Calculated properties

## In2Sc3N5 (R3m)
MACE-MPA-0 (machine-learned potential) results
elastic constant C44: 35.53 GPa
Poisson's ratio (Hill average): 0.348
longitudinal speed of sound in a polycrystal: 6.113 km/s
transverse speed of sound in a polycrystal: 2.954 km/s
elastic Debye temperature: 398.4 K

## Y<sub>2</sub>Zn<sub>2</sub>Cd (P4/mbm, No. 127), at the lattice parameters of Y<sub>2</sub>Zn<sub>2</sub>In
r2SCAN results
elastic constant C44: 49.41 GPa
Poisson's ratio (Hill average): 0.258
longitudinal speed of sound in a polycrystal: 4.340 km/s
transverse speed of sound in a polycrystal: 2.477 km/s
elastic Debye temperature: 289.6 K

## Ag<sub>3</sub>AuSe<sub>2</sub> (R32, No. 155)
SevenNet-l3i5 (machine-learned potential) results
elastic constant C44: 2.21 GPa
Poisson's ratio (Hill average): 0.431

## CrCo<sub>5</sub> (P-62m, No. 189)
PET-OMat-S (machine-learned potential) results
elastic constant C44: 95.30 GPa
Poisson's ratio (Hill average): 0.195
longitudinal speed of sound in a polycrystal: 5.699 km/s
transverse speed of sound in a polycrystal: 3.506 km/s
elastic Debye temperature: 521.1 K

## Fe<sub>2</sub>Pd<sub>7</sub> (P-31m, No. 162)
EAM (force field) results
elastic constant C44: 48.05 GPa
Poisson's ratio (Hill average): 0.370
longitudinal speed of sound in a polycrystal: 4.884 km/s
transverse speed of sound in a polycrystal: 2.219 km/s
elastic Debye temperature: 308.4 K

## YPdCd (P-62m, No. 189)
PET-MAD-S 1.6 (machine-learned potential) results
elastic constant C44: 39.19 GPa
Poisson's ratio (Hill average): 0.359
longitudinal speed of sound in a polycrystal: 3.733 km/s
transverse speed of sound in a polycrystal: 1.752 km/s
elastic Debye temperature: 210.7 K

## Ta<sub>2</sub>Ni (I4/mmm, No. 139), at the lattice parameters of Ta<sub>2</sub>Pt
PBEsol results
elastic constant C44: 54.88 GPa

## V<sub>3</sub>Cr<sub>2</sub> (I4/mmm, No. 139)
SevenNet-l3i5 (machine-learned potential) results
elastic constant C44: 40.47 GPa
Poisson's ratio (Hill average): 0.398
longitudinal speed of sound in a polycrystal: 6.749 km/s
transverse speed of sound in a polycrystal: 2.779 km/s
elastic Debye temperature: 403.2 K

## Zn2MnO3 (P-3m1)
PET-OMat-S (machine-learned potential) results
elastic constant C44: 48.96 GPa
Poisson's ratio (Hill average): 0.347
longitudinal speed of sound in a polycrystal: 6.137 km/s
transverse speed of sound in a polycrystal: 2.970 km/s
elastic Debye temperature: 451.8 K

## Nb<sub>2</sub>Ru (I4/mmm, No. 139)
PET-OMAD-S (machine-learned potential) results
elastic constant C44: 62.94 GPa
Poisson's ratio (Hill average): 0.375
longitudinal speed of sound in a polycrystal: 5.355 km/s
transverse speed of sound in a polycrystal: 2.394 km/s
elastic Debye temperature: 317.7 K

## Pt<sub>3</sub>Ag<sub>5</sub> (R-3m, No. 166)
r2SCAN results
elastic constant C44: 33.10 GPa
Poisson's ratio (Hill average): 0.368
longitudinal speed of sound in a polycrystal: 3.932 km/s
transverse speed of sound in a polycrystal: 1.796 km/s
elastic Debye temperature: 237.5 K

## Rh<sub>5</sub>Co<sub>7</sub> (P3m1, No. 156)
MACE-MPA-0 (machine-learned potential) results
elastic constant C44: 86.53 GPa
Poisson's ratio (Hill average): 0.293
longitudinal speed of sound in a polycrystal: 6.010 km/s
transverse speed of sound in a polycrystal: 3.253 km/s
elastic Debye temperature: 464.4 K